{"formula": "Ba1 Ca2 S3", "sg": "Immm", "xc": "DFT (r2SCAN)", "unit-cell parameter a [Å]": 4.170, "b-axis length [Å]": 6.039, "c [Å]": 12.66, "density [g/cm3]": 3.268, "mean NN distance [Å]": 2.878, "average distance from S to its 6 nearest neighbors [Å]": 2.987}